Simulation summary

Compound; Symmetry; Theory; Formation energy per atom [eV atom⁻¹]
Rh3Ir; I4/mmm; RPA@r²SCAN; 0.0